r²SCAN predicts that LaZn2Zr in P4/mmm, no. 123 has an interband ε2 at 3 eV of 11 and an interband ε2 at 5 eV of 5.6.